Calculated properties

* PtAl$_{2}$ in Fm$\bar{3}$m, cubic, Pd at the Al position (Pd$_{Al}$): PBEsol on r²SCAN geometries (remark: not checked against measurements) solution energy (against bulk Pd and bulk Al) 1.00 eV
* HfN in Fm-3m, Bi on Hf's site, rich limits set by the pure elements or spontaneous vacancies, ignoring other compounds: RPBE on r²SCAN geometries (remark: not checked against measurements) solution energy (Hf-rich, Bi from bulk Bi) 6.92 eV, solution energy (N-rich, Bi from bulk Bi) 6.15 eV